bilayer of GaSe-type Ga2SSe (Se-Ga-Ga-S from the bottom) on ZrS2 in AbC AbbA stacking, stacking written from the bottom layer up, anion sites capitalized, lattice mismatch fully accommodated by strain | optB86b-vdW (remark: not checked against measurements) | potential step (top vacuum minus bottom vacuum): -146.2 mV | wavenumber of the rigid-layer shear mode: 18.1 cm-1 | ω_LBM (rigid layers): 34.1 cm-1
bilayer of HfSSe (Se-Hf-S from the bottom) on GaSe midway between AbbA BaC and AbbA CbA stacking, stacking written from the bottom layer up, anion sites capitalized, lattice mismatch fully accommodated by strain | rev-vdW-DF2 (remark: not checked against measurements) | potential step (top vacuum minus bottom vacuum): -5.4 mV
SnSSe-on-GaSe bilayer, AbbA CaB stacked, with the SnSSe layer ordered S-Sn-Se upward, stacking written from the bottom layer up, anion sites capitalized, lattice mismatch fully accommodated by strain | rev-vdW-DF2 (remark: not checked against measurements) | potential step (top vacuum minus bottom vacuum): 240.1 mV | wavenumber of the rigid-layer shear mode: 15.0 cm-1 | ω_LBM (rigid layers): 26.7 cm-1